DFT results

CdAg in #166 was studied in DFT-PBE, where its mean density of states in a window of roughly ±0.4 eV centred on E_F equals 0.265 states/eV per atom, its orientationally averaged unscreened plasma frequency equals 8.966 eV, its in-plane Drude plasma frequency equals 8.950 eV, its Drude plasma energy ħω_p along the c axis equals 8.999 eV, its bulk resistivity × MFP, directional mean equals 9.225 10⁻¹⁶ Ω m² and its (ρλ)_ab equals 9.257 10⁻¹⁶ Ω m².